Calculated properties

With r2SCAN+rVV10, we obtain for a full inhibitor layer of 2,2,6,6-tetramethyl-3,5-heptanedione (enol) (bound by Hthd + NH2* → C11H19O2* + NH3) on amorphous Si3N4 with 4.3 NH2 and 4.3 NH per nm² (1.16 nm² cell, 1.7 molecules per nm²) (remark: one patch of a glass that a learned potential made; the slab has a lower form; this layer may not form) a maximum pinhole diameter after loss of the most weakly bound molecule of 5.1 Å, a vdW surface coverage fraction of 0.90, a maximum gap diameter, d$_{max}$ of 1.4 Å and a mean thickness of the molecular layer, from the surface to each molecule's top atom of 5.0 Å. With r2SCAN+rVV10, we obtain for butylphosphonic acid adsorbed on clean W(110) (slab cell with a surface area of 1.13 nm²) a molecular E$_{ads}$, negative for exothermic adsorption of -2.02 eV. With optB86b-vdW on r2SCAN geometries, we obtain for Mo diffusing by the vacancy mechanism in cubic TiN (No. 225) (on the Ti sublattice, in a pair with one Ti vacancy) (remark: not checked against measurements) a vacancy–solute binding energy, positive for attraction of 0.12 eV. With r2SCAN molecular dynamics, we obtain for the recoil ejection of SiF from the surface of Si(100)-(2×1), with one H on each dimer atom, then modified (H replaced by F: 3.4 per nm²) (kick along the outward normal to the group SiF as a whole, which has 3 Si-Si bonds to the surface and whose Si lies 1.51 Å below the highest atom, 1.18 nm² cell at 0 K, one trajectory after a recoil of 8.689 eV) a maximum substrate atom displacement at the moment of SiF escape of 1.12 Å. Calculations on an In atom (neighbours O at 2.06, 2.07, 2.07 and 2.13 Å; nearest metal In at 3.24 Å; 2.23 Å from the defect) at an O vacancy (charge +2; the missing O was bonded to 3 In; nearest metals In at 2.2 Å, In at 2.5 Å, Ga at 2.7 Å, Zn at 2.7 Å and Zn at 2.8 Å) in In-Ga-Zn oxide (amorphous, 2:1:1 metal atomic ratio) with r2SCAN (remark: not checked against measurements; a learned potential made the glass; includes a lasting rearrangement of the glass; without the cell's charged background, about 0.2 eV higher per unit of positive charge; with the core hole its sign may differ) yield an initial-state In 1s binding energy relative to the average for indium in the defect-free film of 0.79 eV and an initial-state contribution to the In 1s binding energy shift, referenced to the same atom with no defect present of 0.86 eV. With RPBE, we obtain for NiAl (Pm-3m) (in shear on (123) along [-1-11], other stresses relaxed) (remark: the same calculation in r2SCAN missed its lab check) a τ$_{ideal}$ (true shear stress, first peak) of 7.42 GPa. With harmonic transition-state theory on r2SCAN+rVV10//rev-vdW-DF2, we obtain for the reaction CH3C* → CH3* + C* on Sc/Si-terminated ScSi(010) (axes c < a < b) (remark: the same calculation in rev-vdW-DF2 missed its lab check on barriers; the program warned about an electronic state) a log10 k$_b$ (s⁻¹ per site, unit coverages) at 300 °C of 2.5. With r2SCAN + SOC + Boltzmann transport with a constant relaxation time, we obtain for rhombohedral Sr$_3$Au$_2$ (No. 148) (r2SCAN-optimized geometry) (remark: the same calculation in r2SCAN missed its lab check on Hall coefficients for a constant mean free path; the mean Hall coefficient's sign depends on the scattering that is assumed) an ordinary R$_H$ (B ∥ a, B → 0, 295 K) of -8.80 ×10⁻¹⁰ m³/C, a low-field ordinary R$_H$ (295 K, H ∥ c) of -11.1 ×10⁻¹⁰ m³/C and an ordinary ⟨R$_H$⟩ (295 K, B → 0, orientation average) of -9.56 ×10⁻¹⁰ m³/C.